Within r2SCAN meta-GGA, LuRuGe (space group Pnma, no. 62) is found to have a C_abs/V of a small sphere in water (400–700 nm) of 15 μm²/μm³ and a C_abs/V of a small sphere in water (700–1350 nm) of 5.5 μm²/μm³.

C10H26Cl2MgN6O8 (space group P-1, no. 2) was studied in r2SCAN+rVV10 shifted to the HSE06 gap, where its direct absorption onset at α = 1 μm⁻¹ equals 4.62 eV, its calculated absorption onset relative to the band gap equals 0.12 eV, its direct absorption onset at α = 10 μm⁻¹ equals 4.62 eV, its direct contribution to the absorption coefficient at 589 nm equals 0.00 per μm and its ideal PCE at 0.5 μm absorber thickness (direct transitions only) equals 0.0 %.

Within r2SCAN+rVV10, Rb2CuPuBr6 (space group C2/m, no. 12) is found to have an abs(m_spin) on Pu (SOC) of 4.62 Bohr magnetons.

NaPF6 (space group Fm-3m, no. 225) was studied in HSE06 hybrid DFT, where its calculated smallest direct gap equals 9.80 eV and its calculated band gap with SOC equals 9.79 eV.

Within r2SCAN+rVV10, Rb3NaSe2 (space group Ibam) is found to have a principal EFG component V_zz at the Na site of 0.114 ×10²¹ V/m², a Na quadrupolar asymmetry parameter η_Q of 0.59, a modulus of the sodium nuclear quadrupole coupling e²Qq/h of 0.287 MHz, a highest-frequency Na NQR line of 0.152 MHz, a principal EFG component V_zz at the Se site of 3.95 ×10²¹ V/m² and a Se quadrupolar asymmetry parameter η_Q of 0.76.

CaAgAsO4 (space group I-4, no. 82) was studied in r2SCAN+SOC, where its r²SCAN energy gap with spin-orbit interaction equals 2.17 eV.

VSiTe (space group P4/nmm) was studied in r2SCAN+rVV10, where its ρλ along the worst axis equals 52.3 ×10⁻¹⁶ Ω m².

Within r2SCAN meta-GGA, La3IrAl3Ge2 (space group P-62m, no. 189) is found to have an average volume of lanthanum atoms by Bader partitioning of 22.3 Å³, an average volume of iridium atoms by Bader partitioning of 36.5 Å³, an average volume of aluminum atoms by Bader partitioning of 13.7 Å³ and an average volume of germanium atoms by Bader partitioning of 29.4 Å³.